When MnZr(BO3)2 [R-3, no. 148] is calculated with r2SCAN+U, the formation energy is -2.92 eV per atom.
We ran r2SCAN+rVV10 on Y3Te4 [C2/m] and found that its volume is 32.4 Å³ per atom.
We ran r²SCAN on MgAuZn2 [Cmcm] and found that its net magnetic moment is 0.00 μB per atom.
We ran r2SCAN+rVV10 on AlVO3 [R-3, no. 148] and found that its elongation of the equilibrium shape is 1, its flatness of the equilibrium shape is 1.01, its share of the equilibrium shape on its main form of face is 43 %, its mean surface energy of the equilibrium shape is 1.91 J/m², its formation energy of a 5 nm particle is -2.885 eV per atom and its sphericity of the equilibrium shape is 0.95.
We ran r²SCAN on RaAg2S2 [I41/amd, no. 141] and found that its bulk modulus is 36 GPa.
When Pd6S [P4/mmm, no. 123] is calculated with r²SCAN, the density is 10.47 g/cm³, the energy above competing phases is 49 meV/atom, the cohesive energy is 4.04 eV/atom and the states at Fermi level is 0.65 per eV per atom.
When La2AgP2O [C2/m] is calculated with r²SCAN, the volume is 21.2 Å³ per atom.
When wurtzite-derived orthorhombic zinc tin nitride [Pna21, no. 33] (temperature: 300, doping: 20) is calculated with r2SCAN with spin-orbit coupling, the peak power factor with electrons at 300 K for 10 fs is 1.0 μW/(cm K²), the peak power factor with electrons at 300 K for 10 fs along the best axis is 1.1 μW/(cm K²), the conductivity mass with 10²⁰ holes per cm³ at 300 K is 1.54 mₑ, the peak power factor with holes at 300 K for 10 fs is 11.8 μW/(cm K²) and the peak power factor with holes at 300 K for 10 fs along the best axis is 12.5 μW/(cm K²).